Calculated properties

W2Co3Pt4 [C2/m] by PBEsol → mean interatomic distance between tungsten and its 12 nearest neighbouring atoms 2.669 Å
ordered Mo0.75W0.25Au2 [Imm2] by r2SCAN → mean interatomic distance between tungsten and its 12 nearest neighbouring atoms 2.856 Å
V3WRh8 [C2/m] by r2SCAN → mean interatomic distance between tungsten and its 12 nearest neighbouring atoms 2.663 Å, mean interatomic distance between vanadium and its 12 nearest neighbouring atoms 2.650 Å